r²SCAN run on Bi1 C1 Ge1 Sc4 [Cmcm] finished: electronic density of states at the Fermi level N(EF) = 0.69 per eV per atom
r²SCAN+rVV10 run on La4 P1 Se2 Si1 [P2/m] finished: electronic density of states at the Fermi level N(EF) = 0.27 per eV per atom
r²SCAN run on Ni2RhP [Cmcm] finished: electronic density of states at the Fermi level N(EF) = 0.64 per eV per atom
r²SCAN run on Al3 Ca2 Mg1 Pt2 [Cm] finished: electronic density of states at the Fermi level N(EF) = 0.43 per eV per atom
r²SCAN run on Zr4CoPdAs2 [Pm] finished: electronic density of states at the Fermi level N(EF) = 0.54 per eV per atom
r²SCAN run on Ag6 Ga1 Mg2 [P42/mnm] finished: electronic density of states at the Fermi level N(EF) = 0.23 per eV per atom
r²SCAN run on Ga1 Ge1 V6 [Pm-3] finished: electronic density of states at the Fermi level N(EF) = 1.18 per eV per atom
r²SCAN run on Ge1 Ni1 Pt1 Rh1 [Fmmm] finished: electronic density of states at the Fermi level N(EF) = 0.47 per eV per atom
r²SCAN run on Al2 La1 Sc1 [P4/mmm] finished: electronic density of states at the Fermi level N(EF) = 0.49 per eV per atom
r²SCAN run on Al1 Ga1 Sc6 [P4/mmm] finished: electronic density of states at the Fermi level N(EF) = 0.71 per eV per atom
r²SCAN run on Ag5 Zr4 [I4/mmm] finished: electronic density of states at the Fermi level N(EF) = 0.65 per eV per atom
r²SCAN run on Ru3 Ti2 Zr1 [P4/mmm] finished: electronic density of states at the Fermi level N(EF) = 0.24 per eV per atom
r²SCAN run on Ge2 P1 Pd8 [C2/m] finished: electronic density of states at the Fermi level N(EF) = 0.31 per eV per atom
r²SCAN run on Au4 In1 Ti1 [Pmmm] finished: electronic density of states at the Fermi level N(EF) = 0.45 per eV per atom
r²SCAN run on In1 Ir4 La2 Sb3 [P-4m2] finished: electronic density of states at the Fermi level N(EF) = 0.60 per eV per atom
r²SCAN run on Au1 Ga1 Sc2 [P4/mmm] finished: electronic density of states at the Fermi level N(EF) = 0.51 per eV per atom
r²SCAN run on Nb3 Sb1 V8 [P3m1] finished: electronic density of states at the Fermi level N(EF) = 1.07 per eV per atom
r²SCAN run on Ba4AuSi22 [Ama2] finished: electronic density of states at the Fermi level N(EF) = 0.47 per eV per atom
r²SCAN run on Cr1 Ga1 Rh1 Ti1 [F-43m] finished: electronic density of states at the Fermi level N(EF) = 0.77 per eV per atom
r²SCAN run on B1 C1 Ta4 [P2/m] finished: electronic density of states at the Fermi level N(EF) = 0.51 per eV per atom
r²SCAN run on Ga5 La1 Pd1 [P4/mmm] finished: electronic density of states at the Fermi level N(EF) = 0.41 per eV per atom
r²SCAN+rVV10 run on Co5 La12 Pt1 [C2/m] finished: electronic density of states at the Fermi level N(EF) = 0.93 per eV per atom
r²SCAN run on Fe2 Pt1 W1 [P4/mmm] finished: electronic density of states at the Fermi level N(EF) = 0.63 per eV per atom
r²SCAN+rVV10 run on Ba1 Bi2 Sn6 [C2/m] finished: electronic density of states at the Fermi level N(EF) = 0.29 per eV per atom
r²SCAN run on Al18 Mg3 Ta2 [Fd-3m] finished: electronic density of states at the Fermi level N(EF) = 0.33 per eV per atom
r²SCAN run on Ir4 Y5 Zn1 [P4/mmm] finished: electronic density of states at the Fermi level N(EF) = 0.33 per eV per atom
r²SCAN run on Nb2GaSb3 [P-4m2] finished: electronic density of states at the Fermi level N(EF) = 0.25 per eV per atom
r²SCAN run on Ir6 Sc1 Zr5 [C2/m] finished: electronic density of states at the Fermi level N(EF) = 0.62 per eV per atom
r²SCAN run on In1 Ir1 O6 Sr1 [P-31c] finished: electronic density of states at the Fermi level N(EF) = 0.50 per eV per atom
r²SCAN run on NiPd [Pmma] finished: electronic density of states at the Fermi level N(EF) = 1.01 per eV per atom
r²SCAN run on Ni1 Sc1 Si1 [Pnma] finished: electronic density of states at the Fermi level N(EF) = 0.43 per eV per atom
r²SCAN+rVV10 run on As3 La8 Sb1 Te4 [R-3m] finished: electronic density of states at the Fermi level N(EF) = 0.42 per eV per atom